Task: estimate the harmonic transition-state theory on r2SCAN+rVV10//rev-vdW-DF2 result for the reaction Al(hfac)(CH3)* → Al(hfac)* + CH3* on Rh(100) (hfac: hexafluoroacetylacetonate) (remark: the same calculation in rev-vdW-DF2 missed its lab check on barriers).
Answer: log10(k<sub>1</sub>/s⁻¹), forward step, T = 200 °C 5.7, log10(k<sub>1</sub>/s⁻¹), forward step, T = 300 °C 6.8, log10(k<sub>1</sub>/s⁻¹), forward step, T = 400 °C 7.5 and log10 of the reverse rate constant in s⁻¹ at 300 °C, per site at unit coverages 10.0

Q: What does harmonic transition-state theory on optB88-vdW//rev-vdW-DF2 give for the surface step Ir(CF<sub>3</sub>C(O)CC(CF<sub>3</sub>)O)(CO)<sub>2</sub>* → Ir(CO)<sub>2</sub>* + CF<sub>3</sub>C(O)CC(CF<sub>3</sub>)O* on the Ir(100) surface (remark: the same calculation in rev-vdW-DF2 missed its lab check on barriers)?
A: The log10(k<sub>1</sub>/s⁻¹), forward step, T = 200 °C is 11.2, the log10(k<sub>1</sub>/s⁻¹), forward step, T = 300 °C is 11.5, the log10(k<sub>1</sub>/s⁻¹), forward step, T = 400 °C is 11.8 and the log10 of the reverse rate constant in s⁻¹ at 300 °C, per site at unit coverages is 6.8.

Task: estimate the harmonic transition-state theory on r2SCAN+rVV10//rev-vdW-DF2 result for the reaction HI* → H* + I* on Ru(0001) precovered with 1.9 chd per nm² (1.59 nm² cell, chd: 1,3-cyclohexadiene) (remark: the same calculation in rev-vdW-DF2 missed its lab check on clean surfaces' barriers; the saddle is mainly another motion than the bond's breaking).
Answer: log10(k<sub>1</sub>/s⁻¹), forward step, T = 200 °C 11.6, log10(k<sub>1</sub>/s⁻¹), forward step, T = 300 °C 11.8, log10(k<sub>1</sub>/s⁻¹), forward step, T = 400 °C 12.0 and log10 of the reverse rate constant in s⁻¹ at 300 °C, per site at unit coverages -8.5